Crystal & Space group & Functional & Electronic permittivity by r2SCAN \\
\hline
Ra2BaTeO6 & Fm-3m & r2SCAN meta-GGA & 3.76 \\